DFT results

1. DyMg$_{4}$O(BO$_{3}$)$_{3}$ [Cm]: the free ion's multiplets free-ion μ$_{eff}$ of the f ion at 300 K 10.6 μB
2. UPt3 [P63/mmc]: the free ion's multiplets free-ion μ$_{eff}$ of the f ion at 300 K 3.7 μB